Simulation summary

formula, system, method, remark, "core-level Ti 2p3/2 binding energy (from the Fermi level, calibrated to one measured line) [eV]"
bare TiN(100) surface, "surface Ti atom (bonded to 5 N, and to F of the adsorbate; 0.1 Å above the adsorbate-free surface's top heavy atom) beside reacted hexafluoroacetylacetone (enol) (split into C5H2F5O2 (on Ti) and F (on Ti)), surface coverage 0.86 nm⁻²", RPBE ΔSCF on r2SCAN+rVV10 geometries, "its lab check passed, but had no case like this; its calibration, in a metal, may not carry over; other products may be lower", 455.54
bare C54-TiSi2(001), "surface Ti atom (bonded to 8 Si, and to 5 C of the adsorbate; 0.5 Å above the adsorbate-free surface's top heavy atom) beside intact adsorbed CoCp2, coverage 0.64 per nm²", RPBE ΔSCF on r2SCAN+rVV10 geometries, "its lab check passed, but had no case like this; the thin slab distorts; the surface is metastable, as it has a lower form; partly dissociated, with a bond stretched by over 18%; its calibration, in a metal, may not carry over", 454.38